Calculated properties

Calculations on Y on Sn's site in rutile SnO2 [P42/mnm] (charge +1, spin 1, about C2v symmetry, nucleus: Y with 6 O at 2.12 to 2.40 Å, part of the defect, 2.4 Å from the atom with the most spin) with r²SCAN on HSE06 geometries (remark: the isotropic part lacks core polarization) yield an isotropic HFCC of ⁸⁹Y of 4.30 MHz and an A_dip(⁸⁹Y) (A∥ = A_iso + 2A_dip) of -0.04 MHz.

Calculations on F on O's site next to Y on Hf's site in monoclinic HfO2 [P21/c] (charge +1, spin 1/2, on the O site with 3 Hf at a mean 2.08 Å, about C1 symmetry, nucleus: Y with 6 O at 2.15 to 2.40 Å and 1 F at 2.23 Å, part of the defect, 2.4 Å from the atom with the most spin) with r²SCAN on HSE06 geometries (remark: the isotropic part lacks core polarization) yield an isotropic HFCC of ⁸⁹Y of 1.32 MHz and an A_dip(⁸⁹Y) (A∥ = A_iso + 2A_dip) of -0.91 MHz.

Calculations on substitutional Zr on the Y site in bixbyite yttrium(III) oxide (charge 0, spin 1/2, on the Y site with 6 O at a mean 2.28 Å, about C3 symmetry, nucleus: Y with 6 O at 2.25 to 2.33 Å, 3.52 Å from the atom with the most spin, mean of 3 alike) with PBEsol on HSE06 geometries (remark: hardly checked against measurements for such a metal; the isotropic part lacks core polarization) yield an isotropic HFCC of ⁸⁹Y of -6.36 MHz and an A_dip(⁸⁹Y) (A∥ = A_iso + 2A_dip) of 0.10 MHz.